First-principles data

| Formula | Symmetry | Case | Theory | Result |
|---|---|---|---|---|
| zirconium nitride (ZrN) | - | (10-10) slab, about 8 Å thick | DFT-PBEsol | lattice parameter a 3.171 Å; lattice constant b 5.640 Å; average nearest-neighbor distance 2.228 Å; thickness between the outermost atoms 6.690 Å |
| Cd5Pt5Sr2 | Amm2, no. 38 | Ba substituting for Sr, 16.7% Ba | DFT-PBEsol | lattice parameter a 9.167 Å; lattice constant b 5.693 Å; c-axis lattice parameter 9.491 Å; average bond length at the dopant site (19 nearest neighbors) 3.546 Å; lattice volume change on a per-atom basis 0.566 % |
| GeOsV6 | Pm-3, no. 200 | Sb substituting for Ge, 1 in 4 | DFT-PBE | lattice parameter a 4.796 Å; average bond length at the dopant site (12 nearest neighbors) 2.747 Å; lattice volume change on a per-atom basis 1.417 % |
| MgZnO2 | R-3m | Ni substituting for Zn, 1 in 7 | DFT (LDA) | lattice parameter a 2.968 Å; c-axis lattice parameter 14.39 Å; average bond length at the dopant site (6 nearest neighbors) 2.089 Å; lattice volume change on a per-atom basis -0.703 % |